{"formula": "trigonal WNbSiC3", "sg": "P3m1", "xc": "LDA", "formation energy [eV/atom]": 0.24}
{"formula": "Na2RuZnC6N6", "sg": "Fm-3m", "xc": "MACE-MPA-0 (machine-learned potential)", "remark": "without LO-TO splitting", "highest zone-center phonon frequency [cm-1]": 2159}
{"formula": "rhombohedral CdPb4STe4", "sg": "R-3m", "xc": "PET-OMat-S (machine-learned potential)", "remark": "without LO-TO splitting", "highest zone-center phonon frequency [cm-1]": 181}
{"formula": "trigonal ZnHgBeS3", "sg": "P3m1", "xc": "GGA-PBEsol", "lowest optical phonon at the zone centre (negative if imaginary) [cm⁻¹]": 31.10, "mean lattice thermal conductivity at 300 K [W/(m K)]": 2.191, "lattice thermal conductivity across the c axis at 300 K [W/(m K)]": 2.959, "lattice thermal conductivity along the c axis at 300 K [W/(m K)]": 0.655, "mean lattice thermal conductivity at 300 K with a single isotope of each element [W/(m K)]": 2.249}
{"formula": "Zr3AlC", "sg": "Pm-3m", "case": "on the lattice of Ti3AlC", "xc": "LAK", "calculated band gap [eV]": 0.00}
{"formula": "Ga4AlBSb6", "sg": "P3m1", "xc": "GGA-PBEsol", "remark": "without LO-TO splitting", "highest zone-center phonon frequency [cm-1]": 546}
{"formula": "monoclinic Zn4BeSe2Te3", "sg": "Cm", "xc": "GGA-PBEsol", "formation energy [eV/atom]": -0.49}
{"formula": "monoclinic Cd3MgSeTe3", "sg": "Pm", "xc": "MACE-MPA-0 (machine-learned potential)", "volume [Å³/atom]": 34.5}
{"formula": "La3O4Br", "sg": "P4/mmm", "xc": "PET-MAD-S 1.6 (machine-learned potential)", "lowest optical phonon at the zone centre (negative if imaginary) [cm⁻¹]": 37.94}
{"formula": "tetragonal SnIrCa", "sg": "P4/nmm", "xc": "r²SCAN", "density [g/cm³]": 8.408, "mean distance to the nearest neighbour [Å]": 2.823, "lattice constant a [Å]": 4.425, "lattice constant c [Å]": 7.081, "mean distance from the Ir site to its 4 nearest neighbours [Å]": 2.687}
{"formula": "orthorhombic Ag2SO4", "xc": "HSE", "calculated smallest direct gap [eV]": 3.223}
{"formula": "ZrMoSi", "sg": "Fmmm", "xc": "r²SCAN", "volume [Å³/atom]": 16.4}